DFT results

formula & case & theory & remark & integrated absorption intensity A gained per cell, as for one IR line of equal height [km/mol] \\
\hline
α-cristobalite SiO2(101) slab bearing 4.9 single silanols (≡Si-OH) per square nanometer of surface & gain peak (mostly the O-H stretch of OH bonded to Hf; the higher in wavenumber of 2 such) in the infrared difference spectrum (after less before, reacting groups only, field normal to the surface, 20 cm-1 line width) of the step O-Hf(NEtMe)(OH)2* + H2O → O-Hf(OH)3* + HNEtMe (earlier: Hf(NEtMe)4 binds at O-H and loses NEtMe as HNEtMe, then H2O replaces the grafted group's NEtMe with OH, releasing HNEtMe (twice)), 1.6 nm² cell & r2SCAN+rVV10 & not checked against measurements; the product may have lower forms & 110 \\
pristine Ge(100) in the p(2×2) asymmetric-dimer structure & gain peak (mostly the antisymmetric deformation of CH3 bonded to N) in the infrared difference spectrum (after less before, reacting groups only, field normal to the surface, 20 cm-1 line width) of the step Hf(NEtMe)4 → Hf(NEtMe)3* + NEtMe*, 1.3 nm² cell & r2SCAN+rVV10 & not checked against measurements; the product may have lower forms & 12 \\
adsorbate-free AlN(10-10) & gain peak (mostly the antisymmetric C-H stretch of CH3 bonded to N; the highest in wavenumber of 4 such) in the infrared difference spectrum (after less before, reacting groups only, field normal to the surface, 20 cm-1 line width) of the step Hf(NMe2)4 → Hf(NMe2)3* + NMe2*, 0.9 nm² cell & r2SCAN+rVV10 & not checked against measurements; the product may have lower forms & 7.4 \\
(2×1)-reconstructed Si(100) surface with each dimer atom capped by a single H & gain peak (mostly the symmetric C-H stretch of CH3 bonded to N) in the infrared difference spectrum (after less before, reacting groups only, field normal to the surface, 20 cm-1 line width) of the step Si-H* + Hf(NEtMe)4 → Si-NEtMe* + HfH(NEtMe)3, 1.2 nm² cell & r2SCAN+rVV10 & not checked against measurements; the product may have lower forms & 19 \\
hydroxylated m-HfO2(-111) with 2.3 terminal and 2.3 bridging OH groups per nm² & gain peak (mostly the O-H stretch of hydrogen-bonded OH bonded to two Hf; the higher in wavenumber of 2 such) in the infrared difference spectrum (after less before, reacting groups only, field normal to the surface, 20 cm-1 line width) of the step O-H* + MoF6 → O-MoF5* + HF, 1.3 nm² cell & r2SCAN+rVV10 & not checked against measurements; other bonds also changed, which the equation doesn't show; the product may have lower forms & 68 \\